Compound & Space group & System & Functional & Result \\
\hline
ScNi4Ga & F-43m & Co substituting for Ni, 1 in 16 & OFR2 & density of electronic states g(E) within roughly 0.4 eV on either side of the Fermi level 0.799 states/eV per atom \\
CoPdGe₄ & R-3m & Ir incorporated on the Co sublattice (Ir_Co), 1 in 4 & HSE06 hybrid DFT & substitution energy E_sub -0.93 eV \\
Fr₂HgF₂Cl₂(100) slab & I4/mmm & 7.4 Å film & HSE06 hybrid DFT & mean nearest-neighbor separation 2.633 angstrom; separation of the film's two opposite outermost atomic planes 5.511 angstrom; minimum atomic pair distance r_min 2.331 angstrom \\
Ti₁₀Ga₃As₃ & P-62m & vanadium incorporated on the Ti sublattice (next to 2 As, 3 Ga and 10 Ti), 1 in 20 & r2SCAN meta-GGA & unit-cell edge length a 7.545 angstrom; c-axis lattice parameter 5.184 angstrom; ⟨d⟩ from the doped site to its 15 NNs 3.013 angstrom; lattice volume change on a per-atom basis -0.382 % \\